Simulation summary

According to PBEsol, a (111) thin film of CoSi2 (with a thickness of about 9 Å) has a lattice constant a of 3.756 Å and a mean distance to the nearest neighbour of 2.286 Å.
At the PBE level, a neutral vacant germanium site (VGe) in WGe2 (I4/mmm) (27-atom supercell) shows a mean outward shift of the defect site's first shell of neighbours of -0.037 Å and a largest shift of a host atom of 0.374 Å.
According to PET-OMat-S (machine-learned potential), an arsenic dopant on a germanium site (AsGe) (site 2 of 3) in ordered Ge0.3Si0.7 (R3m) (1 out of 9) has a substitution energy of 0.31 eV.
At the HSE06 level, the (010) surface of ordered Ta0.5Nb0.5P (Pc) (14.1 Å slab) (remark: doubtful: the step to a band edge, which was taken from another method's bands, may not hold here) shows a computed band gap of 0.32 eV.
At the PBEsol level, a platinum dopant on an iridium site (PtIr) in cubic Laves phase CaIr2 (1 out of 16) shows a lattice constant a of 7.492 Å, a mean distance from the doped site to its 6 nearest neighbours of 2.683 Å and a change in volume per atom of 0.279 %.
According to HSEsol, the (11-20) surface of RbSbF6 (R-3) (7.7 Å slab) has a computed smallest direct gap of 7.727 eV.
At the rev-vdW-DF2 level, a neutral ruthenium-on-aluminum antisite defect (RuAl) in RuAl2 (I4/mmm) (supercell size: 27 atoms, chemical potential limit: Al-rich) (remark: doubtful: it includes the strain energy of another functional's geometry) shows a defect formation energy of 3.71 eV.
According to PBE, the (110) surface of CaMgGe (F-43m) (4.8 Å slab) has a mean distance to the nearest neighbour of 2.804 Å, a distance between the film's outermost nuclei of 2.906 Å and a shortest distance between two atoms of 2.713 Å.
At the PBEsol level, MnHgTe2 (R3m) (remark: not the ground state; doubtful) shows a density of states within about 0.2 eV of the Fermi level of 0.171 states/eV per atom and a spin polarisation near the Fermi level of -20.48 %.
According to PBE, the (100) surface of NbWSi4 (C2/m) (8.0 Å slab) has a work function of 4.37 eV.
As measured, Al (fcc, Fm-3m) has a mean surface energy of 1.169 J/m² (polycrystal, ultrasonic measurement). At the PW91 level, the (311) surface of Al (10.9 Å slab) (remark: doubtful: it includes the strain energy of another functional's geometry) shows a surface energy of 0.91 J/m².
At the RPBE level, the (110) surface of MoCoSi (F-43m) (5.8 Å slab) shows a net moment of 0.00 μB per atom.
According to PBE, the (010) surface of HfWO4 (Cmmm) (10.5 Å slab) has a surface energy of 0.81 J/m².
At the PBEsol level, a neutral Zr vacancy in HfZrCN (P4/mmm) (32-atom cell) shows a mean outward shift of the defect site's first shell of neighbours of 0.070 Å and a largest shift of a host atom of 0.082 Å.
According to EAM (force field), FePtNi (P3m1) has an elastic constant C44 of 44.58 GPa, a Poisson's ratio (Hill average) of 0.372, a longitudinal speed of sound in a polycrystal of 4.068 km/s, a transverse speed of sound in a polycrystal of 1.836 km/s and an elastic Debye temperature of 268.2 K.
According to r²SCAN, Hf2ZrTi4N7 (I4mm) has a density of states within about 0.4 eV of the Fermi level of 0.373 states/eV per atom.